Nb5AlC2 (space group P-6m2); PBEsol; density of states within about 0.2 eV of the Fermi level 0.592 states/eV per atom
Sc$_2$Pr$_2$PbO$_7$ (space group I4/mmm), at 6 GPa; PBEsol; theoretical band gap 0.0 eV